First-principles data

formula, symmetry, case, theory, remark, E_f [eV]
PtSSn, "Pca2_1, orthorhombic", "neutral vacant platinum site, 24 atoms per supercell, pure elements as reference", PET-OMat-S (machine-learned potential), -, 2.7
ordered Ga0.7Al0.3, "P-1, triclinic", "neutral gallium-on-aluminum antisite (next to 2 Al and 10 Ga), 30-atom supercell, Ga-rich conditions", r2SCAN, -, 0.5
Sr2Pd3AgBi4, P-4m2, "neutral Pd-on-Bi antisite (site 3 of 3), 30-atom cell, from the pure elements", vdW-DF-cx, doubtful: it includes the strain energy of another functional's geometry, 1.5
ordered CuIn0.75Al0.25O2, "P-3m1, trigonal", "neutral vacant indium site (site 2 of 2), 48 atoms per supercell, pure elements as reference", rev-vdW-DF2, doubtful: it includes the strain energy of another functional's geometry, 6.0
CSi4Sn, "Imm2, orthorhombic", "neutral silicon-on-carbon antisite, 30 atoms per supercell, pure elements as reference", PET-MAD-S 1.6 (machine-learned potential), -, -1.3
Ga4Al2P3As3, Pm, "neutral Al-on-Ga antisite (next to 2 As and 2 P), 24-atom cell, from the pure elements", PET-OMAD-S (machine-learned potential), -, -0.3
Co2HfP2, "P-3m1, trigonal", "neutral vacant cobalt site, 30 atoms per supercell, pure elements as reference", r2SCAN, -, 1.0
PbZrO3, Imma, "neutral O interstitial, 30-atom cell, from the pure elements", HSE06, -, 3.4